First-principles data

With r2SCAN on r2SCAN+rVV10 geometries, we obtain for a surface Al atom (bonded to 5 Al, and to O and N of the adsorbate; 0.4 Å above the adsorbate-free surface's top heavy atom) beside intact adsorbed N2O on Al(111) (clean surface) (coverage 0.91 per nm²) (remark: at best metastable, as a reacted form is lower) a net Bader charge of the aluminum atom in the ground state of 1.07 e and a net Bader charge of the core-ionized aluminum atom, core-hole charge included of 0.03 e.